[r²SCAN+rVV10] MoO2Cl2 in No. 25: average Bader volume of Mo = 9.6 Å^3, average Bader volume of O = 14.4 Å^3, average Bader volume of Cl = 32.4 Å^3
[r²SCAN+rVV10] delta-RbPbI3: average Bader volume of Rb = 30.3 Å^3, average Bader volume of Pb = 26.9 Å^3, average Bader volume of I = 51.5 Å^3
[r2SCAN] La4Ir2S in No. 12: average Bader volume of La = 27.6 Å^3, average Bader volume of Ir = 35.9 Å^3, average Bader volume of S = 32.9 Å^3
[r²SCAN+U] LiMnO(AsO4) in P-1: average Bader volume of Li = 3.3 Å^3, average Bader volume of Mn = 6.6 Å^3, average Bader volume of As = 7.3 Å^3, average Bader volume of O = 13.1 Å^3
[r2SCAN] MoMn2P12 in No. 15: average Bader volume of Mo = 14.1 Å^3, average Bader volume of Mn = 9.6 Å^3, average Bader volume of P = 15.3 Å^3
[r2SCAN] Nb6WAl in Amm2: average Bader volume of Nb = 17.1 Å^3, average Bader volume of W = 21.4 Å^3, average Bader volume of Al = 15.2 Å^3
[r2SCAN] YCu9Si2 in No. 141: average Bader volume of Y = 15.1 Å^3, average Bader volume of Cu = 12.8 Å^3, average Bader volume of Si = 13.5 Å^3
[r2SCAN] LaPtZn2Al in No. 44: average Bader volume of La = 21.9 Å^3, average Bader volume of Pt = 29.1 Å^3, average Bader volume of Zn = 17.8 Å^3, average Bader volume of Al = 11.4 Å^3
[r2SCAN] La2CF in No. 166: average Bader volume of La = 22.9 Å^3, average Bader volume of C = 19.0 Å^3, average Bader volume of F = 13.7 Å^3
[r²SCAN+rVV10] La4SiAsS2 in No. 10: average Bader volume of La = 23.1 Å^3, average Bader volume of Si = 34.9 Å^3, average Bader volume of As = 34.3 Å^3, average Bader volume of S = 30.2 Å^3
[r²SCAN+rVV10] Bi2Te3 in No. 62: average Bader volume of Bi = 28.4 Å^3, average Bader volume of Te = 39.6 Å^3
[r2SCAN] Fe6CoPt in No. 166: average Bader volume of Fe = 11.1 Å^3, average Bader volume of Co = 12.3 Å^3, average Bader volume of Pt = 18.9 Å^3
[r2SCAN] ScTi4Rh5 in P4/mmm: average Bader volume of Sc = 10.6 Å^3, average Bader volume of Ti = 9.5 Å^3, average Bader volume of Rh = 20.6 Å^3
[r2SCAN] Mg4Cu3Ag in No. 123: average Bader volume of Mg = 6.0 Å^3, average Bader volume of Cu = 24.9 Å^3, average Bader volume of Ag = 28.8 Å^3
[r2SCAN] Y6CP2Se3 in No. 12: average Bader volume of Y = 15.3 Å^3, average Bader volume of C = 22.9 Å^3, average Bader volume of P = 29.9 Å^3, average Bader volume of Se = 31.6 Å^3
[r²SCAN+U] Cr2SnTeO8 in No. 65: average Bader volume of Cr = 7.8 Å^3, average Bader volume of Sn = 9.8 Å^3, average Bader volume of Te = 8.5 Å^3, average Bader volume of O = 12.1 Å^3